At the r2SCAN meta-GGA level, the LuSbZr (001) surface (I4/mmm, tetragonal) (Lu-terminated, with Sb beneath) shows a surface energy of 0.90 J/m².
According to r2SCAN+rVV10, a (100) slab of CdAs2 (cadmium diarsenide) (I4_122, tetragonal) (terminated by a half-occupied layer of Cd, with As beneath) has a surface energy of 0.79 J/m².
At the r2SCAN+U+rVV10 level, a (11-20) slab of CsMnI3 (cesium manganese iodide) (P6_3/mmc, hexagonal) (terminated by a half-occupied layer of CsMnI, with 2 I beneath) shows a surface energy of 0.29 J/m².
At the r2SCAN meta-GGA level, the CaIn2Pd (010) surface (Cmcm, orthorhombic) (Ca-terminated, with 2 In beneath) shows a surface energy of 0.76 J/m².
According to r2SCAN meta-GGA, the orthorhombic perovskite potassium cadmium fluoride (001) surface (terminated by 2 F, with F beneath) has a surface energy of 0.52 J/m².
According to r2SCAN meta-GGA, the (112) surface of Al2AsP (P-4m2) (ending in Al2AsP over Al2AsP) has a surface energy of 0.94 J/m².
At the r2SCAN+U level, the farringtonite-type Co2MgO8P2 (010) surface (terminated by a half-occupied layer of Mg, with O beneath) shows a surface energy of 0.98 J/m².
According to r2SCAN+rVV10, the (001) surface of C18H20N4NiO6 (P-1) (ending in H over H, C, H, N, 2 C, CH, 2 C and N) has a surface energy of 0.29 J/m².
According to r2SCAN+U, the (100) surface of CoGa2F9 (C2/m) (ending in half a plane of F over Ga) has a surface energy of 0.50 J/m².
According to r2SCAN meta-GGA, the MgPt2Zr (110) surface (Fm-3m, cubic) (MgPt2Zr-terminated, with MgPt2Zr beneath) has a surface energy of 1.38 J/m².
At the r2SCAN+U level, the wolframite nickel(II) tungstate (010) surface (terminated by 2 O, with Ni beneath) shows a surface energy of 0.78 J/m².
At the r2SCAN meta-GGA level, the (102) surface of LaSiP3 (P21/c) (ending in La over P) shows a surface energy of 0.82 J/m².
At the r2SCAN meta-GGA level, the (11-20) surface of Cs2NaC6N9 (P63/m) (ending in N over half a plane of C4N4, half a plane of C4N4, N and N) shows a surface energy of 0.19 J/m².
According to r2SCAN meta-GGA, the (101) surface of MgCd (Pmma) (ending in Mg over Cd) has a surface energy of 0.78 J/m².
At the r2SCAN meta-GGA level, the GaGeLi (10-10) surface (P6_3mc, hexagonal) (terminated by a half-occupied layer of Li, with GaGe beneath) shows a surface energy of 0.75 J/m².
According to r2SCAN meta-GGA, the AuMg2Sr (100) surface (Cmcm, orthorhombic) (AuMg2Sr-terminated, with AuMg2Sr beneath) has a surface energy of 0.79 J/m².